Simulation summary

ilmenite-type ZnGeO3 (R-3), +1.5% biaxial strain in the (11-20) plane by r2SCAN meta-GGA (remark: without LO-TO splitting) -> highest phonon wavenumber at q = 0 (without LO–TO splitting) 701 1/cm
Cs2MoF5 (P4/mmm) by HISS (remark: not the ground state) -> largest on-site spin moment 1.990 μ_B
WZr2HfN4 (P2/m) by PET-OMat-S (machine-learned potential) -> E_f -1.3 eV atom⁻¹
NbLaS4 (I4_1/a) by r2SCAN meta-GGA -> lowest Γ-point phonon frequency excluding acoustic modes (imaginary reported as negative) 60.46 1/cm, average high-frequency dielectric constant 7.608, isotropically averaged refractive index n(λ → ∞) 2.758
TiRhAl6 (P4/mmm) by r2SCAN meta-GGA -> E_f -0.5 eV atom⁻¹
TiS (P63/mmc) by vdW-DF-cx -> DOS near E_F (about ±0.2 eV) 0.589 states/eV per atom, ⟨v_F⟩ 2.715 10⁵ m/s
CaBi (P63/mmc), +0.8% biaxial strain in the (0001) plane by r2SCAN+SOC -> calculated band gap 0.0 eV
TiRb2BrCl5 (I4mm) by PET-OMAD-S (machine-learned potential) -> average volume per atom 28 A^3/atom
Zn2Mg2S3Te (P3m1), under 2 GPa pressure by r2SCAN0 -> calculated min. direct gap 2.112 eV
HfFe5 (F-43m), at 5 GPa by HSE06 hybrid DFT -> average volume per atom 13 A^3/atom
Mg3ZnS3Se (R3m) by HSE06 hybrid DFT -> calculated band gap 3.3 eV
Cu2GaBTe4 (I-4), +0.5% uniaxial strain along [100] by r2SCAN meta-GGA -> lowest Γ-point phonon frequency excluding acoustic modes (imaginary reported as negative) 62.96 1/cm
Ca2TeF2 (I4/mmm) by GGA-PBEsol -> calculated band gap 1.6 eV
MgK2GeSe3S (Cm) by GGA-PBEsol -> E_f -1.0 eV atom⁻¹
InRb2KCl6 (R-3) by GGA-PBEsol (remark: doubtful) -> harmonic average of the effective mass of holes over crystal directions 2.896 m_e
Al2InBP4 (R3m) by GGA-PBEsol (remark: doubtful: the gap is so narrow that the bands may be crossed or inverted) -> calculated min. direct gap 0.127 eV